rev-vdW-DF2 predicts that the band of the Si-O stretch of OH bonded to Si (mixed with the bend of OH bonded to Si; motion of the slab's own bonds; the lower in wavenumber of 2 such; one mode per cell) at the reacting site after the step O-H* + O-Ru(EtCp)* → (O)2Ru* + EtCpH (earlier: Ru(EtCp)(dmpd) binds at O-H and loses dmpd as Hdmpd; dmpd = 2,4-dimethylpentadienyl) on amorphous SiO₂ with 4.1 OH/nm² (cell covering 1.5 square nanometres) (remark: such values missed their lab check in r2SCAN+rVV10; one small patch, and a learned potential made the glass; the product may have lower forms) has a harmonic wavenumber of 827 cm-1.